H2Cd2O3 in P-3m1, 2D sheet, 2 monolayers
functional: DFT (r2SCAN)
electron affinity: 2.61 eV